{"formula": "orthorhombic platinum nickel silicide (PtNi5Si3)", "sg": "Amm2", "case": "-1.2% (001) biaxial strain", "xc": "DFT-PBE", "density of electronic states g(E) within roughly 0.2 eV on either side of the Fermi level [states/eV per atom]": 0.274}